Computed values

[r²SCAN] In1 N3 Sr3 (space group P63/m): B/G ratio = 1.61, longitudinal sound velocity vL = 5.04 km s⁻¹, transverse sound velocity = 2.94 km s⁻¹, average sound velocity = 3.26 km s⁻¹, θ_Debye = 355 K, minimum lattice thermal conductivity κ_min = 0.81 W/mK
[r²SCAN] Ca2 Sr7 (space group P-62m): average QTAIM charge of Sr = 0.29 e, average QTAIM charge of Ca = -0.93 e
[r²SCAN] Cu4 Mg1 Sr1 (space group F-43m): unscreened free-carrier plasma energy ħω_p = 4.44 eV, lowest plasmon frequency = 8.90 eV, plasmonic FOM (−Re ε/Im ε) at 633 nm = 0.98, fraction of incident sunlight absorbed by an opaque specimen = 31 %, visible light transmittance of a 10 nm film = 37 %, mean interband ε″ (800–2500 nm) = 36
[HSE] Cr1 Ir1 O6 Y1 (space group P-31c): calculated minimum direct band gap = 1.59 eV
[r2SCAN+rVV10] Ca2 Ge1 Se4 (space group Pnma): energy spacing of the two uppermost valence bands = 0.00 eV
[r2SCAN with spin–orbit coupling] Rb2Mg(SO4)2·6H2O (space group P21/c): SOC-induced valence-band spin splitting = 0.00 meV, k-linear spin-splitting coefficient of the valence band = 0.00 eV Å, conduction-band spin splitting = 0.00 meV, spin-splitting strength α in the conduction band = 0.00 eV Å
[r²SCAN] MgTi5Zn6 (space group Immm): calculated energy gap = 0.00 eV
[r2SCAN+rVV10] Ag2 Bi2 Cs1 Rb3 (space group Pm): convex hull distance ΔE_hull = 4 meV/atom, cohesive energy Ec = 2.23 eV per atom, volumetric mass density = 5.37 g/cm³, SOC-corrected formation energy = -0.383 eV per atom
[r²SCAN] Ag3 Cl1 S1 (space group P21): average QTAIM charge of Ag = 0.44 e, average QTAIM charge of S = -0.70 e, average QTAIM charge of Cl = -0.62 e
[r²SCAN] MnCr2Se4 (space group C2/m): magnetic moment = 0.00 Bohr magnetons per atom
[r2SCAN+U+rVV10] CsSrCo2Br8 (space group P-1): mean atomic volume = 33.7 Å3/atom
[r²SCAN] Ba3 O9 Pd2 Y1 (space group P-3m1): mean Ba Bader volume = 21.9 Å³, mean Y Bader volume = 11.6 Å³, mean Pd Bader volume = 10.4 Å³, mean O Bader volume = 12.5 Å³
[HSE] nevskite (BiSe) (space group P-3m1): calculated band gap with SOC = 0.00 eV
[r2SCAN+U] Al1 Bi2 Ni1 O6 (space group R3): shortest Al–O bond length = 1.87 Å, shortest Ni–O bond length = 2.04 Å, shortest Bi–O bond length = 2.26 Å
[r²SCAN] As1 Cu1 Ir1 O6 (space group P-31c): calculated energy gap = 0.00 eV
[r2SCAN+U] CuRuO4 (space group Pnc2): electric field gradient Vzz at Cu = 13.6 ×10²¹ V/m², ηQ(Cu) = 0.18, abs(CQ) for Cu = 72.3 MHz, highest pure quadrupole resonance frequency of copper = 36.3 MHz, electric field gradient Vzz at Ru = -13.3 ×10²¹ V/m², ηQ(Ru) = 0.17